{"compound": "amorphous indium-gallium oxide (1:1 In:Ga)", "system": "O atom (bonded to 3 In and 1 Ga at 2.12 to 2.22 Å), defect-free quenched configuration #2", "method": "HSE06 on r2SCAN geometries", "remark": "such values missed their lab check; a learned potential made the glass", "quadrupole coupling C_Q of ¹⁷O [MHz]": 3.25}
{"compound": "amorphous indium-zinc oxide (1:2 In:Zn)", "system": "O atom (bonded to 4 Zn; 2.88 Å from the defect) at an O vacancy holding one H (charge -1; as H on metal; the missing O was bonded to 1 In and 3 Zn; nearest metals In at 1.9 Å, Zn at 1.9 Å, Zn at 2.3 Å, Zn at 2.4 Å and Zn at 3.6 Å)", "method": "HSE06 on r2SCAN geometries", "remark": "such values missed their lab check; a learned potential made the glass; it may ionize in a larger cell; metals trap two of the electrons, and in HSE06 such forms are almost never as stable as charge +1", "quadrupole coupling C_Q of ¹⁷O [MHz]": 1.94}
{"compound": "amorphous In-Ga-Zn oxide (In:Ga:Zn = 1:3:6)", "system": "O atom (bonded to 2 Ga and 2 Zn at 1.89 to 2.15 Å), defect-free, quenched sample 2", "method": "r²SCAN", "remark": "such values missed their lab check; a learned potential made the glass", "quadrupole coupling C_Q of ¹⁷O [MHz]": 2.85, "field-gradient asymmetry η": 0.60}
{"compound": "melt-quenched amorphous InGaZnO4 (quench rate 3 K/ps)", "system": "O atom (bonded to 1 In, 1 Ga and 2 Zn; 2.89 Å from the defect) at an O vacancy holding one H (charge +1; as H on metal; the missing O was bonded to 2 Ga and 1 Zn; nearest metals Ga at 1.7 Å, Zn at 1.8 Å, Ga at 2.1 Å, Zn at 3.6 Å and In at 3.6 Å)", "method": "LAK on r2SCAN geometries", "remark": "such values missed their lab check; a learned potential made the glass; includes a lasting rearrangement of the glass", "quadrupole coupling C_Q of ¹⁷O [MHz]": -1.61}
{"compound": "amorphous Ga-Zn oxide (Ga:Zn = 1:2)", "system": "O atom (bonded to 1 Ga and 2 Zn at 1.84 to 1.94 Å), defect-free, quenched sample 2", "method": "r2SCAN with semicore states", "remark": "such values missed their lab check; a learned potential made the glass", "quadrupole coupling C_Q of ¹⁷O [MHz]": 5.93}
{"compound": "amorphous In-Ga-Zn oxide (In:Ga:Zn = 3:1:2)", "system": "O atom (bonded to 3 In and 1 Zn; 1.91 Å from the defect) at interstitial H (charge -1; as a hydroxyl; nearest metals In at 2.3 Å, In at 2.4 Å, In at 2.4 Å, In at 2.8 Å and In at 2.9 Å)", "method": "HSE06 on r2SCAN geometries", "remark": "such values missed their lab check; a learned potential made the glass; it may ionize in a larger cell; metals trap two of the electrons, and in HSE06 such forms are almost never as stable as charge +1", "quadrupole coupling C_Q of ¹⁷O [MHz]": 3.26}
{"compound": "amorphous multicomponent oxide with In, Ga and Zn cations in a mole ratio of 2:1:1", "system": "O atom (bonded to 2 Ga and 1 Zn; to 1 In, 2 Ga and 1 Zn without the defect; 2.69 Å from the defect) at an O vacancy (charge +2; the missing O was bonded to 2 Ga and 1 Zn; nearest metals Zn at 2.0 Å, Ga at 2.2 Å, Ga at 2.3 Å, Ga at 2.5 Å and Ga at 3.3 Å)", "method": "LAK on r2SCAN geometries", "remark": "such values missed their lab check; a learned potential made the glass", "quadrupole coupling C_Q of ¹⁷O [MHz]": -3.42}
{"compound": "amorphous In-Zn oxide (In:Zn = 1:3)", "system": "O atom (bonded to 2 In and 2 Zn; to 3 In and 2 Zn without the defect; 3.80 Å from the defect) at interstitial H (charge -1; as a hydroxyl; nearest metals Zn at 2.2 Å, Zn at 2.4 Å, Zn at 2.4 Å, In at 2.6 Å and Zn at 2.7 Å)", "method": "r²SCAN", "remark": "such values missed their lab check; a learned potential made the glass; it may ionize in a larger cell; metals trap two of the electrons, and in HSE06 such forms are almost never as stable as charge +1; includes a lasting rearrangement of the glass", "quadrupole coupling C_Q of ¹⁷O [MHz]": -1.69, "field-gradient asymmetry η": 0.79}
{"compound": "amorphous multicomponent oxide with In, Ga and Zn cations in a mole ratio of 2:2:1", "system": "O atom (bonded to 1 In, 2 Ga and 1 Zn at 1.92 to 2.19 Å), defect-free quenched configuration #3", "method": "r²SCAN", "remark": "such values missed their lab check; a learned potential made the glass", "quadrupole coupling C_Q of ¹⁷O [MHz]": 2.22, "field-gradient asymmetry η": 0.68}
{"compound": "amorphous form of In2O3", "system": "O atom (bonded to 4 In; 2.40 Å from the defect) at interstitial H (charge -1; as H on metal; nearest metals In at 1.9 Å, In at 1.9 Å, In at 2.7 Å, In at 2.7 Å and In at 3.4 Å)", "method": "LAK on r2SCAN geometries", "remark": "such values missed their lab check; a learned potential made the glass; usually not the lowest form at this charge; includes a lasting rearrangement of the glass", "quadrupole coupling C_Q of ¹⁷O [MHz]": -1.41}
{"compound": "amorphous multicomponent oxide with In, Ga and Zn cations in a mole ratio of 4:2:3", "system": "O atom (bonded to 4 In; 2.63 Å from the defect) at an O vacancy (charge 0; the missing O was bonded to 3 In and 1 Zn; nearest metals In at 1.7 Å, In at 2.1 Å, Zn at 2.4 Å, In at 2.7 Å and Zn at 3.1 Å)", "method": "r²SCAN", "remark": "such values missed their lab check; a learned potential made the glass; it may ionize in a larger cell", "quadrupole coupling C_Q of ¹⁷O [MHz]": -4.04, "field-gradient asymmetry η": 0.37}
{"compound": "amorphous multicomponent oxide with In, Ga and Zn cations in a mole ratio of 1:3:2", "system": "O atom (neighbours Ga at 1.87 Å (which has 4 O), Ga at 1.89 Å (4 O), Zn at 2.10 Å (4 O); 2.52 Å from the defect) at an O vacancy holding one H (charge -1; as H on metal; the missing O was bonded to 2 Ga and 1 Zn; nearest metals Zn at 1.2 Å, Ga at 1.8 Å, Ga at 2.2 Å, Zn at 3.1 Å and Zn at 3.6 Å)", "method": "LAK on r2SCAN geometries", "remark": "such values missed their lab check; a learned potential made the glass; metals trap two of the electrons, and in HSE06 such forms are almost never as stable as charge +1; includes a lasting rearrangement of the glass", "quadrupole coupling C_Q of ¹⁷O [MHz]": 5.94, "field-gradient asymmetry η": 0.73}